According to r²SCAN+rVV10, SrLaAgTe2Se [Cmcm, No. 63] has a Se a-axis RMS displacement at 298 K of 0.099 Å, an rms displacement u_rms of Se along [010] at T = 298 K of 0.105 Å and a root-mean-square displacement of selenium along the c axis at 298 K of 0.096 Å.
At the HSE06 + SOC level, holes in CsAlBr4 [Pnma] shows a maximum PF/τ at 300 K of 6.2 ×10¹⁰ W/(m K² s), a maximum PF/τ at 600 K of 8.4 ×10¹⁰ W/(m K² s) and a maximum PF/τ at 900 K of 9.2 ×10¹⁰ W/(m K² s).
At the r²SCAN+U level, GaGeMoO6 [P42nm] (at 300 K) shows a phonon thermal conductivity (κph) of 17 W/m·K, a lattice thermal conductivity κ_pure of isotopically pure material of 17 W/m·K, a κL at 100 nm grain size of 10 W/m·K, a lattice component of thermal diffusivity of 5.7 mm²/s, a CV per unit volume of 2.94 MJ/(m³ K) and a mode-heat-capacity-weighted average anharmonic linewidth as a percentage of frequency of 1.5.
According to r²SCAN, BaGe7P12 [R-3, No. 148] (temperature: 600 K) has a 50% thermal conductivity accumulation frequency of 54 1/cm and a 90% thermal conductivity accumulation frequency of 136 1/cm.
According to r²SCAN + SOC, silver aluminum selenide (AgAlSe2) [P-4m2, No. 115] has an undoped conductivity σ divided by scattering time τ at 900 K of 0.0026 ×10¹⁸ per Ω m s.
At the r²SCAN+rVV10 level, Ga2AlTe3 [C2/m, No. 12] (temperature: 300 K) shows a κ-weighted median phonon group velocity for transport along the most conductive direction of 1.4 km/s and a median phonon scattering time for heat-carrying modes in the direction of best heat conduction of 30 ps.
According to r²SCAN, Sr3Cu2Sc2O5Se2 [I4/mmm, No. 139] has a shortest Sc–O bond length of 1.97 Å, a shortest Cu–Se bond length of 2.51 Å and a shortest Sr–O bond length of 2.54 Å.
At the HSE06 level, calcium nitride fluoride (Ca2NF) [Fd-3m, No. 227] shows a high-frequency dielectric constant of 3.77, a refraction index of 1.94, a linear birefringence of 0.000, a R (below Eg) of 0.102 and an αel of 7.01 Å³ per formula unit.
According to r²SCAN+rVV10, As2Te3O11 [P-1, No. 2] has a phonon cut-off frequency ν_max of 893 1/cm, a frequency of the uppermost LO branch as q → 0 of 893 1/cm, a phonon band center of 377 1/cm, a Debye temperature from the first moment of the phonon density of states of 723 K, a largest phonon band gap of 81 1/cm and a zero-point energy (ZPE) of 70.1 meV/atom.
According to r²SCAN, InGa2CrS6 [C2/c] has a phonon free energy Fph(50 K) of 41 meV/atom, a phonon free energy Fph(100 K) of 38 meV/atom, a phonon free energy Fph(200 K) of 23 meV/atom, a phonon free energy Fph(298 K) of -2 meV/atom, a phonon free energy Fph(600 K) of -119 meV/atom and a phonon free energy Fph(1000 K) of -333 meV/atom.
At the r²SCAN+U+rVV10 and HSE06 level, rhombohedral chromium(III) chloride [R-3, No. 148] shows a band center of the strongest IR absorption of 316 1/cm, a maximum IR mode intensity of 541 km/mol, an infrared intensity sum of 662 km/mol and a highest longitudinal-optic (LO) polar mode frequency of 394 1/cm.
According to HSE06 + SOC, holes in the valence band of ZrRh3B [Pm-3m, No. 221] has a 900 K Seebeck coefficient when doped to 1e+18 carriers per cubic centimeter of 0 μV K⁻¹, a 900 K Seebeck coefficient when doped to 1e+19 carriers per cubic centimeter of 4 μV K⁻¹, a 900 K Seebeck coefficient when doped to 1e+20 carriers per cubic centimeter of 41 μV K⁻¹ and a 900 K Seebeck coefficient when doped to 1e+21 carriers per cubic centimeter of 117 μV K⁻¹.
At the r²SCAN level, ZrGa2-type TiAl2 shows a centroid of the Ti-projected phonon DOS of 233 1/cm and a centroid of the Al-projected phonon DOS of 279 1/cm.
According to r²SCAN, SrSiTeO6 [P312, No. 149] has a constant-volume specific heat capacity at 298 K of 0.453 J g⁻¹ K⁻¹.
According to r²SCAN, huntite-type erbium aluminum borate (temperature: 300 K) has a cubic anharmonic force as a percentage of the harmonic force at classical thermal displacements of 11, a percent of heat-carrying phonon scattering due to four-phonon processes of 6 and a percentage of κ_lat carried by phonon coherences of 6.
At the r²SCAN level, trigonal lithium niobate shows a sum of the 0 K compliance matrix elements S11 and S12 of 4.56 1/TPa, a compliance coefficient S13 (0 K) of -1.25 1/TPa and a compliance coefficient S33 (0 K) of 4.98 1/TPa.
At the r²SCAN level, Ba3Ge2B6O16 [P-1, No. 2] (temperature: 300 K) shows a cubic anharmonic force as a percentage of the harmonic force at classical thermal displacements of 13, a percent of heat-carrying phonon scattering due to four-phonon processes of 25 and a percentage of κ_lat carried by phonon coherences of 20.
At the r²SCAN+U level, ZnMnCr2F8 [C2/m, No. 12] (temperature: 300 K) shows a cubic anharmonic force as a percentage of the harmonic force at classical thermal displacements of 22, a percent of heat-carrying phonon scattering due to four-phonon processes of 14 and a percentage of κ_lat carried by phonon coherences of 13.
At the r²SCAN level, Zr(AsO4)F [C2/m] (remark: without LO-TO splitting) shows a top zone-centre optical mode of 955 1/cm.
At the r²SCAN level, K2YNb5O15 [Cmmm, No. 65] shows a calculated bandgap of 2.16 eV.
According to r²SCAN, SrAg2SiSe3S [P1, No. 1] has a refractive index for light polarized at θ = 53° from z and φ = 146° from x of 2.416, a refractive index for light polarized at θ = 37° from z and φ = −29° from x of 2.589 and a refractive index for light polarized at θ = 88° from z and φ = −122° from x of 2.678.
At the r²SCAN level, V5Te4 [C2/m, No. 12] (temperature: 600 K) shows a phonon thermal conductivity (κph) of 3.2 W/m·K, a lattice thermal conductivity κ_pure of isotopically pure material of 3.3 W/m·K, a κL at 100 nm grain size of 2.3 W/m·K, a lattice component of thermal diffusivity of 1.7 mm²/s, a CV per unit volume of 1.86 MJ/(m³ K) and a mode-heat-capacity-weighted average anharmonic linewidth as a percentage of frequency of 1.8.
According to r²SCAN, high-temperature Ba3Y(BO3)3 (temperature: 600 K) has a phonon thermal conductivity along the a axis of 0.97 W/m·K, a κL,b of 0.97 W/m·K and a lattice part of the thermal conductivity along c of 1.2 W/m·K.
According to r²SCAN+rVV10 and r²SCAN, BaSeS2 [P-421m, No. 113] (remark: signs depend on the cell's orientation) has a piezoelectric charge coefficient d14 of -4.4 pC/N and a piezoelectric charge coefficient d36 of -7.5 pC/N.